First-principles data

1. hydroxylated monoclinic HfO2(001), with 7.6 bridging OH per nm², then modified (added HF: 0.9 per nm²), recoil ejection of HfF from the surface, kick along the outward normal to the group HfF as a whole, which has 6 Hf-O bonds to the surface and whose Hf lies 1.90 Å below the highest atom, 1.06 nm² cell at 0 K: RPBE on r²SCAN geometries (remark: not checked against measurements) energy cost of removing a neutral HfF group with both fragment and surface held rigid 18.04 eV
2. initially bare TiN(100), then modified (added H: 8.4 per nm²), recoil ejection of TiH from the surface, kick along the outward normal to the group TiH as a whole, which has 4 Ti-N and 1 Ti-H bonds to the surface and whose Ti lies 2.78 Å below the highest atom, 0.71 nm² cell at 0 K: PBEsol on r²SCAN geometries (remark: not checked against measurements) energy cost of removing a neutral TiH group with both fragment and surface held rigid 9.07 eV
3. hydrogen-terminated silicon (110) surface (one H per topmost atom) after uptake of 1.6 HCl per square nanometer, recoil ejection of Cl from the surface, kick along the outward normal to the Cl atom, which has 1 Cl-Si bond to the surface and is outermost, 1.25 nm² cell at 0 K: r²SCAN+rVV10 on r²SCAN geometries (remark: the same calculation in r2SCAN missed its lab check on differences between elements' cohesive energies) neutral Cl removal energy at frozen geometry 4.56 eV